According to GGA-PBE, AgInSTe (P1) (P1 configuration, 58% heteroatomic pairs) has an energy relative to the ordered I212121 structure of -1.499 meV per atom.
According to r²SCAN, BeSiCO (Amm2) (remark: doubtful: it includes the strain energy of another functional's geometry) has an energy relative to the ordered I212121 structure of 91.45 meV per atom.